DFT-HSE06 run on diamond cubic silicon, Y interstitial, charge +2, spin 1/2, about C3v symmetry, nucleus: Si with 4 Si at 2.35 to 2.36 Å, 4.55 Å from the atom with the most spin, mean of 3 alike (remark: the isotropic part lacks core polarization) finished: smallest-magnitude principal value of the ²⁹Si hyperfine tensor = -20.7 MHz, intermediate-magnitude principal value of the ²⁹Si hyperfine tensor = -20.9 MHz, silicon-29 hyperfine interaction along the principal axis of strongest coupling = -21.8 MHz